crystal & lab value & method & formation energy per atom [eV per atom] \\
\hline
A-type Ce2O3 & formation enthalpy -435 kcal/mol (298 K, combustion calorimetry) & optB86b-vdW & -3.45 \\
auricupride (AuCu3) & formation enthalpy -26.8 kJ/mol (L12) & LAK & -0.03 \\